PBEsol on HSE06 bands + SOC predicts that ordered Mg0.5Zn0.5S [P-4m2] (-1% biaxial strain in the (001) plane) has an isotropically averaged electron mobility μ_e at 300 K of 311.1 cm² V⁻¹ s⁻¹, a mean electron mobility in the plane of strain at 300 K of 312.7 cm² V⁻¹ s⁻¹, an out-of-plane component of the electron mobility μ_n under in-plane strain (300 K) of 308.1 cm² V⁻¹ s⁻¹, a hole mobility at 300 K averaged over x, y and z of 23.10 cm² V⁻¹ s⁻¹, an average hole mobility in the strained plane at 300 K of 25.14 cm² V⁻¹ s⁻¹ and a mobility of holes along the normal to the strained plane at T = 300 K of 19.02 cm² V⁻¹ s⁻¹. PBEsol on HSE06 bands + SOC predicts that NiAs-type MgO has an isotropically averaged electron mobility μ_e at 300 K of 291.7 cm² V⁻¹ s⁻¹, an electron mobility in the ab plane at 300 K of 281.9 cm² V⁻¹ s⁻¹ and a c-axis electron mobility μ_n (300 K) of 311.2 cm² V⁻¹ s⁻¹. In experiments on MgO (rocksalt, Fm-3m), the electron mobility is 10 cm²/(V s) (300 K, Hall mobility). PBEsol on HSE06 bands + SOC predicts that ZnSiN2 [I-42d] has an isotropically averaged electron mobility μ_e at 300 K of 393.1 cm² V⁻¹ s⁻¹, an electron mobility in the ab plane at 300 K of 440.6 cm² V⁻¹ s⁻¹, a c-axis electron mobility μ_n (300 K) of 298.1 cm² V⁻¹ s⁻¹, a mean electron mobility in the plane of strain at 300 K of 440.6 cm² V⁻¹ s⁻¹, an out-of-plane component of the electron mobility μ_n under in-plane strain (300 K) of 298.1 cm² V⁻¹ s⁻¹ and a hole mobility at 300 K averaged over x, y and z of 45.00 cm² V⁻¹ s⁻¹. PBEsol on HSE06 bands + SOC predicts that AuAlS2 [Pccm] has an isotropically averaged electron mobility μ_e at 300 K of 286.0 cm² V⁻¹ s⁻¹ and a hole mobility at 300 K averaged over x, y and z of 312.5 cm² V⁻¹ s⁻¹. PBEsol on HSE06 bands + SOC gives CdGaAsS [R3m] (-2% biaxial strain in the (0001) plane) an isotropically averaged electron mobility μ_e at 300 K of 2074 cm² V⁻¹ s⁻¹, a mean electron mobility in the plane of strain at 300 K of 2110 cm² V⁻¹ s⁻¹, an out-of-plane component of the electron mobility μ_n under in-plane strain (300 K) of 2002 cm² V⁻¹ s⁻¹, a hole mobility at 300 K averaged over x, y and z of 313.6 cm² V⁻¹ s⁻¹, an average hole mobility in the strained plane at 300 K of 439.4 cm² V⁻¹ s⁻¹ and a mobility of holes along the normal to the strained plane at T = 300 K of 62.10 cm² V⁻¹ s⁻¹. PBEsol on HSE06 bands + SOC predicts that GeSi5 [P3m1] (-1.5% biaxial strain in the (0001) plane) (remark: doubtful) has an isotropically averaged electron mobility μ_e at 300 K of 993.4 cm² V⁻¹ s⁻¹, a mean electron mobility in the plane of strain at 300 K of 879.8 cm² V⁻¹ s⁻¹ and an out-of-plane component of the electron mobility μ_n under in-plane strain (300 K) of 1221 cm² V⁻¹ s⁻¹. PBEsol on HSE06 bands + SOC gives ordered InSe0.5S0.5 [Cm] (-2% uniaxial strain along [010]) an isotropically averaged electron mobility μ_e at 300 K of 154.4 cm² V⁻¹ s⁻¹, an electron mobility along the stress direction at 300 K of 113.1 cm² V⁻¹ s⁻¹, an electron mobility μ_e at 300 K averaged over directions normal to the stress axis of 175.1 cm² V⁻¹ s⁻¹, a hole mobility at 300 K averaged over x, y and z of 95.20 cm² V⁻¹ s⁻¹, a μ_h along the stress axis at 300 K of 76.11 cm² V⁻¹ s⁻¹ and an average hole mobility perpendicular to the stress at 300 K of 104.7 cm² V⁻¹ s⁻¹. PBEsol on HSE06 bands + SOC predicts that delafossite AgAlO2 [R-3m] (-2.25% uniaxial strain along [1-100]) has an isotropically averaged electron mobility μ_e at 300 K of 95.19 cm² V⁻¹ s⁻¹, an electron mobility along the stress direction at 300 K of 53.13 cm² V⁻¹ s⁻¹, an electron mobility μ_e at 300 K averaged over directions normal to the stress axis of 116.2 cm² V⁻¹ s⁻¹, a hole mobility at 300 K averaged over x, y and z of 16.98 cm² V⁻¹ s⁻¹, a μ_h along the stress axis at 300 K of 25.90 cm² V⁻¹ s⁻¹ and an average hole mobility perpendicular to the stress at 300 K of 12.51 cm² V⁻¹ s⁻¹.